Calculated properties

formula, system, method, remark, initial-state Ga 1s core-level binding energy shift relative to the Ga average in the defect-free film [eV], "Ga 1s BE shift (initial state only, same atom, defective minus pristine) [eV]"
low-density non-crystalline InGaZnO4 (mass density 5.53 g/cm³), "Ga atom (bonded to 4 O; 3.15 Å from the defect) at an O vacancy (charge 0; the missing O was bonded to 2 In, 1 Ga and 1 Zn; nearest metals Ga at 1.4 Å, Zn at 1.6 Å, In at 2.5 Å, In at 2.9 Å and Ga at 3.1 Å)", r2SCAN, not checked against measurements; a learned potential made the glass; with the core hole its sign may differ, 0.36, 0.03